Calculated properties

Formula & Case & Theory & Remark & AIM charge of the reacting O atom in the transition structure [e] & AIM charge of the reacting H atom in the transition structure [e] & AIM charge of the reacting Ti atom in the transition structure [e] & AIM charge of the reacting Cl atom in the transition structure [e] \\
\hline
α-cristobalite SiO$_2$(101) with a single-silanol surface concentration of 4.9 × 10¹⁴ cm⁻² & reaction La-O-H* + TiCl4 → La-O-TiCl3* + HCl (next cycle's ligand exchange; following O-H* + LaCp3 → O-La(C5H5)2* + CpH and then O-La(C5H5)2* + H2O → O-La(C5H5)(OH)* + CpH and then O-La(C5H5)(OH)* + H2O → O-La(OH)2* + CpH; the grafted La is bonded to two O and two OH of the surface), cell area 1.63 nm² & r2SCAN+rVV10 & the starting surface has a lower form; charges from the smooth valence density & -1.16 & 0.57 & 2.07 & -0.65 \\